formula & system & theory & remark & result \\
\hline
(111)-oriented germanium in which every top surface atom carries one H atom & etch step (*Ge)SiH2Cl + HF(g) → *GeH + SiH2ClF(g) (HF breaking the last Si-Ge back bond), 1.25 nm² cell & RPBE//r2SCAN+rVV10 & not checked against measurements & E_ads of the reactant (negative if bound) -0.04 eV; energy of the separated products relative to the separated reactants -1.12 eV; ΔE (separated reactants → adsorbed products) -0.94 eV; desorption energy of the gas-phase product -0.18 eV \\
bare amorphous Al2O3 & etch step *AlBr + HBr(g) → *AlBr-Br + H (on 1 Br) (HBr splitting its H-Br bond; once the site has reacted with 1 HBr), at a site with one Al that starts bonded to O at 1.71, O at 1.79, O at 1.82 and Br at 2.27 Å, 1.11 nm² cell & RPBE//r2SCAN+rVV10 & not checked against measurements; one patch of a glass that a learned potential made & E_ads of the reactant (negative if bound) -0.17 eV \\
β-phase ZrF4(100) & ligand transfer F* + HBr → Br* + HF, which hands Br to a top Zr atom (originally bonded to 6 F), 1.54 nm² cell & r2SCAN+rVV10 & not checked against measurements & reactant adsorption energy before reaction (negative means binding) -0.64 eV; net reaction energy including product desorption, relative to the separated reactants 0.24 eV; ΔE_rxn (separated reactants → adsorbed products, before desorption) -0.30 eV; E_des of the gaseous product 0.54 eV \\
clean Si(111)-2×2 with adatoms & reaction P(SiH3)3(g) → P(SiH3)2* + SiH3* (dissociative adsorption; P(SiH3)2 goes to the Si adatom and SiH3 to the Si rest atom) at an adatom and the nearest rest atom (bare Si and bare Si), 1.54 nm² cell & HSE06-D3(BJ)//r2SCAN+rVV10 & not checked against measurements; its electronic state is in doubt; the surface has already gained unpaired spins & reactant adsorption energy (negative if bound) -1.48 eV \\
α-cristobalite SiO2(101) with 4.9 NH2 per nm² & etch step (*O)3SiF + HF(g) → (*O)2SiF2 + *OH (HF breaking the Si-O back bond, with a neighbouring group of the surface as the proton's relay), 1.63 nm² cell & HSE06-D3(BJ)//r2SCAN+rVV10 with a ωB97M-V cluster correction & not checked against measurements; the surface is metastable, as it has a lower form & E_ads of the reactant (negative if bound) -0.63 eV; energy change on forming the product from the separated reactants -0.31 eV \\
β-Si3N4(0001) with 6.0 NH2 and 6.0 NH per nm² & etch step (*N)HfF3 + HCl(g) → *NH + HfClF3(g) (HCl breaking the last Hf-N back bond; once the site has reacted with 2 HF; Hf in place of the reacting Si atom; the site also has a dative bond to *NH2), 1.50 nm² cell & RPBE//r2SCAN+rVV10 & not checked against measurements; a proton is already shared or passed in the adsorbed state & reactant adsorption energy before reaction (negative means binding) -0.49 eV \\
H-covered Si(001)-2×1 & reaction GeH3(g) + H* → GeH4(g) (abstraction by a radical) at a surface Ge atom next to Si, 2.36 nm² cell & RPBE//r2SCAN+rVV10 & not checked against measurements & E_ads before reaction (negative = bound) 0.11 eV; energy of the separated products relative to the separated reactants -0.58 eV; energy of the adsorbed products relative to the separated reactants, prior to desorption -0.51 eV; gaseous product desorption energy -0.07 eV \\
2×1 reconstruction of the clean Ge(001) surface & reaction AsH2C(CH3)3(g) → AsHC(CH3)3* + H* (dissociative adsorption; AsHC(CH3)3 goes to the Ge atom and H to the Sn atom) at neighbouring atoms of two dimers in one row (bare Ge and bare Sn), 2.56 nm² cell & rev-vdW-DF2//r2SCAN+rVV10 & not checked against measurements & reactant adsorption energy (negative if bound) -1.00 eV; E(product) − E(separated reactants) -0.92 eV \\